compound	space group	case	method	mean outward shift of the defect site's first shell of neighbours [Å]	largest shift of a host atom [Å]
Cu$_2$Cr$_3$SbS$_8$	#166	neutral copper monovacancy (VCu), calculated in a cell of 28 atoms	r2SCAN meta-GGA	0.003	0.102